Simulation summary

amorphous In-Ga oxide (In:Ga = 2:1), Ga atom (bonded to 4 O; 3.11 Å from the defect) at interstitial H (charge -1; as H on metal; nearest metals Ga at 1.6 Å, In at 2.1 Å, Ga at 3.0 Å, Ga at 3.1 Å and Ga at 3.4 Å) by LAK on r2SCAN geometries (remark: such values missed their lab check; a learned potential made the glass; usually not the lowest form at this charge) => ⁷¹Ga quadrupole coupling C_Q (eQV_zz/h) -16.7 MHz
amorphous Ga2O3, Ga atom (neighbours O at 1.84, 1.86 and 1.87 Å; H at 1.52 Å; nearest metal Ga at 3.18 Å; 1.52 Å from the defect) at an O vacancy holding two H (charge 0; as two H on metals; the missing O was bonded to 3 Ga; nearest metals Ga at 1.9 Å, Ga at 2.2 Å, Ga at 2.6 Å, Ga at 2.7 Å and Ga at 2.9 Å) by HSE06 on r2SCAN geometries (remark: such values missed their lab check; a learned potential made the glass) => ⁷¹Ga quadrupole coupling C_Q (eQV_zz/h) -22.7 MHz, electric field gradient asymmetry parameter 0.08
Ga-Zn-O in the amorphous phase (Ga:Zn at. ratio 5:1), Ga atom (bonded to 4 O; 2.92 Å from the defect) at an O vacancy holding one H (charge +1; as H on metal; the missing O was bonded to 3 Ga; nearest metals Ga at 1.7 Å, Ga at 2.3 Å, Ga at 2.5 Å, Ga at 2.9 Å and Ga at 3.3 Å) by DFT-r2SCAN (remark: such values missed their lab check; a learned potential made the glass) => ⁷¹Ga quadrupole coupling C_Q (eQV_zz/h) 25.6 MHz, electric field gradient asymmetry parameter 0.47
a-In–Ga–Zn–O with cation ratio In:Ga:Zn = 1:4:1, Ga atom (bonded to 5 O; 3.62 Å from the defect) at an O vacancy (charge +2; the missing O was bonded to 3 Ga; nearest metals Ga at 2.4 Å, Ga at 2.8 Å, Ga at 2.9 Å, Ga at 3.2 Å and Ga at 3.3 Å) by DFT-r2SCAN (remark: such values missed their lab check; a learned potential made the glass; includes a lasting rearrangement of the glass) => ⁷¹Ga quadrupole coupling C_Q (eQV_zz/h) -15.4 MHz, electric field gradient asymmetry parameter 0.44
amorphous In-Ga-Zn oxide (In:Ga:Zn = 3:1:1), Ga atom (bonded to 4 O; 3.63 Å from the defect) at an O vacancy (charge +2; the missing O was bonded to 1 In, 1 Ga and 1 Zn; nearest metals In at 2.1 Å, Ga at 2.1 Å, Zn at 2.4 Å, In at 3.2 Å and Ga at 3.3 Å) by HSE06 on r2SCAN geometries (remark: such values missed their lab check; a learned potential made the glass) => ⁷¹Ga quadrupole coupling C_Q (eQV_zz/h) 17.4 MHz
In-Ga-O in the amorphous phase (In:Ga at. ratio 1:5), Ga atom (neighbours O at 1.85, 1.85 and 1.95 Å; H at 1.54 Å; nearest metal In at 2.95 Å; 1.54 Å from the defect) at an O vacancy holding one H (charge -1; as H on metal; the missing O was bonded to 1 In and 2 Ga; nearest metals In at 1.8 Å, Ga at 2.0 Å, Ga at 2.2 Å, Ga at 3.3 Å and Ga at 3.5 Å) by HSE06 on r2SCAN geometries (remark: such values missed their lab check; a learned potential made the glass; metals trap two of the electrons, and in HSE06 such forms are almost never as stable as charge +1) => ⁷¹Ga quadrupole coupling C_Q (eQV_zz/h) -28.0 MHz, electric field gradient asymmetry parameter 0.60
a-In–Ga–Zn–O with cation ratio In:Ga:Zn = 2:1:3, Ga atom (bonded to 5 O; 3.60 Å from the defect) at an O vacancy (charge 0; the missing O was bonded to 2 In and 1 Zn; nearest metals In at 2.0 Å, Zn at 2.3 Å, In at 2.6 Å, Zn at 2.6 Å and In at 3.0 Å) by LAK on r2SCAN geometries (remark: such values missed their lab check; a learned potential made the glass; it may ionize in a larger cell) => ⁷¹Ga quadrupole coupling C_Q (eQV_zz/h) -12.3 MHz
amorphous In-Ga oxide (In:Ga = 1:1), Ga atom (bonded to 5 O; 3.82 Å from the defect) at an O vacancy with one H 3.7 Å away (charge -1; as H on metal; the missing O was bonded to 1 In and 2 Ga; the metals nearest to the vacant site are In at 1.5 Å, In at 2.0 Å, In at 2.4 Å, In at 3.3 Å and Ga at 3.3 Å) by LAK on r2SCAN geometries (remark: such values missed their lab check; a learned potential made the glass; it may ionize in a larger cell; metals trap two of the electrons, and in HSE06 such forms are almost never as stable as charge +1) => ⁷¹Ga quadrupole coupling C_Q (eQV_zz/h) -9.9 MHz
a-In–Ga–Zn–O with cation ratio In:Ga:Zn = 1:2:1, Ga atom (bonded to 5 O at 1.81 to 2.07 Å), pristine structure from quench run 7 by r2SCAN with semicore states (remark: such values missed their lab check; a learned potential made the glass) => ⁷¹Ga quadrupole coupling C_Q (eQV_zz/h) 20.1 MHz
a-In–Ga–Zn–O with cation ratio In:Ga:Zn = 3:2:1, Ga atom (bonded to 4 O; 3.49 Å from the defect) at interstitial H (charge -1; as H on metal; nearest metals Zn at 1.8 Å, In at 1.8 Å, In at 2.7 Å, Zn at 3.3 Å and Zn at 3.3 Å) by LAK on r2SCAN geometries (remark: such values missed their lab check; a learned potential made the glass; usually not the lowest form at this charge) => ⁷¹Ga quadrupole coupling C_Q (eQV_zz/h) 15.3 MHz
In-Ga-O in the amorphous phase (In:Ga at. ratio 1:2), Ga atom (bonded to 5 O at 1.84 to 2.22 Å), pristine structure from quench run 5 by r2SCAN with semicore states (remark: such values missed their lab check; a learned potential made the glass) => ⁷¹Ga quadrupole coupling C_Q (eQV_zz/h) -20.5 MHz
In-Ga-O in the amorphous phase (In:Ga at. ratio 3:1), Ga atom (bonded to 4 O; to 5 O without the defect; 3.69 Å from the defect) at interstitial H (charge -1; as H on metal; nearest metals In at 1.8 Å, Ga at 2.1 Å, In at 2.7 Å, In at 2.9 Å and In at 3.3 Å) by HSE06 on r2SCAN geometries (remark: such values missed their lab check; a learned potential made the glass; usually not the lowest form at this charge) => ⁷¹Ga quadrupole coupling C_Q (eQV_zz/h) 17.2 MHz
a-In–Ga–Zn–O with cation ratio In:Ga:Zn = 1:3:2, Ga atom (neighbours O at 1.82, 1.85 and 1.85 Å; H at 1.67 Å; nearest metal Ga at 2.98 Å; 1.67 Å from the defect) at an O vacancy holding one H (charge +1; as H on metal; the missing O was bonded to 3 Ga; nearest metals Ga at 1.8 Å, Ga at 1.8 Å, Ga at 3.3 Å, Ga at 3.4 Å and Ga at 3.4 Å) by DFT-r2SCAN (remark: such values missed their lab check; a learned potential made the glass) => ⁷¹Ga quadrupole coupling C_Q (eQV_zz/h) -13.6 MHz, electric field gradient asymmetry parameter 0.60
a-In–Ga–Zn–O with cation ratio In:Ga:Zn = 2:3:1, Ga atom (bonded to 5 O at 1.86 to 2.03 Å), pristine structure from quench run 3 by r2SCAN with semicore states (remark: such values missed their lab check; a learned potential made the glass) => ⁷¹Ga quadrupole coupling C_Q (eQV_zz/h) -12.7 MHz
amorphous Ga-Zn oxide (Ga:Zn = 2:1), Ga atom (bonded to 4 O; 3.56 Å from the defect) at an O vacancy holding one H (charge +1; as H on metal; the missing O was bonded to 3 Ga; nearest metals Ga at 1.6 Å, Ga at 2.2 Å, Ga at 2.7 Å, Zn at 3.2 Å and Ga at 3.5 Å) by DFT-r2SCAN (remark: such values missed their lab check; a learned potential made the glass) => ⁷¹Ga quadrupole coupling C_Q (eQV_zz/h) -9.4 MHz, electric field gradient asymmetry parameter 0.70
Ga-Zn-O in the amorphous phase (Ga:Zn at. ratio 1:2), Ga atom (bonded to 4 O; 2.63 Å from the defect) at an O vacancy holding two H (charge +2; as one H on metal and a hydroxyl; the missing O was bonded to 1 Ga and 3 Zn; nearest metals Ga at 1.7 Å, Zn at 2.1 Å, Zn at 2.3 Å, Zn at 2.9 Å and Ga at 3.4 Å) by LAK on r2SCAN geometries (remark: such values missed their lab check; a learned potential made the glass) => ⁷¹Ga quadrupole coupling C_Q (eQV_zz/h) 9.2 MHz
amorphous In-Ga-Zn oxide (In:Ga:Zn = 5:1:3), Ga atom (with a share of the trapped electrons; neighbours O at 1.88, 1.95 and 1.97 Å; nearest metal In at 2.64 Å; 4.63 Å from the defect) at interstitial H (charge -1; as a hydroxyl; nearest metals Zn at 2.6 Å, Zn at 2.6 Å, In at 2.6 Å, In at 2.6 Å and Ga at 2.7 Å) by DFT-r2SCAN (remark: such values missed their lab check; a learned potential made the glass; metals trap two of the electrons, and in HSE06 such forms are almost never as stable as charge +1; includes a lasting rearrangement of the glass) => ⁷¹Ga quadrupole coupling C_Q (eQV_zz/h) -20.5 MHz, electric field gradient asymmetry parameter 0.31
Ga-Zn-O in the amorphous phase (Ga:Zn at. ratio 1:1), Ga atom (bonded to 5 O; 2.98 Å from the defect) at interstitial H (charge -1; as a hydroxyl; nearest metals Zn at 2.5 Å, Zn at 2.6 Å, Zn at 3.0 Å, Ga at 3.0 Å and Zn at 3.2 Å) by HSE06 on r2SCAN geometries (remark: such values missed their lab check; a learned potential made the glass; metals trap two of the electrons) => ⁷¹Ga quadrupole coupling C_Q (eQV_zz/h) 22.0 MHz
amorphous Ga-Zn oxide (Ga:Zn = 1:5), Ga atom (with a share of the trapped electrons; neighbours O at 1.88, 1.89 and 1.97 Å; nearest metal Zn at 2.38 Å; 4.63 Å from the defect) at an O vacancy holding one H (charge -1; as H on metal; the missing O was bonded to 1 Ga and 3 Zn; nearest metals Ga at 1.7 Å, Zn at 1.8 Å, Zn at 2.3 Å, Zn at 2.6 Å and Zn at 3.1 Å) by DFT-r2SCAN (remark: such values missed their lab check; a learned potential made the glass; it may ionize in a larger cell; metals trap two of the electrons, and in HSE06 such forms are almost never as stable as charge +1) => ⁷¹Ga quadrupole coupling C_Q (eQV_zz/h) -24.6 MHz, electric field gradient asymmetry parameter 0.88
a-In–Ga–Zn–O with cation ratio In:Ga:Zn = 10:1:1, Ga atom (neighbours O at 1.81, 1.81, 1.91 and 2.00 Å; nearest metal In at 2.85 Å; 2.14 Å from the defect) at an O vacancy (charge +2; the missing O was bonded to 2 In and 1 Ga; nearest metals Ga at 2.1 Å, In at 2.4 Å, In at 2.4 Å, Zn at 2.9 Å and In at 3.5 Å) by DFT-r2SCAN (remark: such values missed their lab check; a learned potential made the glass; the sign means little, as η is near 1) => ⁷¹Ga quadrupole coupling C_Q (eQV_zz/h) 39.2 MHz, electric field gradient asymmetry parameter 0.97
a-In–Ga–Zn–O with cation ratio In:Ga:Zn = 1:3:6, Ga atom (bonded to 4 O; 3.30 Å from the defect) at an O vacancy holding one H (charge +1; as H on metal; the missing O was bonded to 1 Ga and 3 Zn; nearest metals Ga at 1.8 Å, Zn at 2.0 Å, Zn at 2.3 Å, Zn at 2.8 Å and Ga at 3.4 Å) by HSE06 on r2SCAN geometries (remark: such values missed their lab check; a learned potential made the glass) => ⁷¹Ga quadrupole coupling C_Q (eQV_zz/h) 15.4 MHz
amorphous In-Ga-Zn oxide (In:Ga:Zn = 1:1:2), Ga atom (neighbours O at 1.83, 1.84 and 1.85 Å; H at 1.63 Å; nearest metal Ga at 3.07 Å; 1.63 Å from the defect) at an O vacancy holding one H (charge +1; as H on metal; the missing O was bonded to 1 In, 1 Ga and 2 Zn; nearest metals Ga at 1.8 Å, Zn at 2.2 Å, In at 2.5 Å, Zn at 2.9 Å and Ga at 3.2 Å) by DFT-r2SCAN (remark: such values missed their lab check; a learned potential made the glass) => ⁷¹Ga quadrupole coupling C_Q (eQV_zz/h) 10.9 MHz, electric field gradient asymmetry parameter 0.79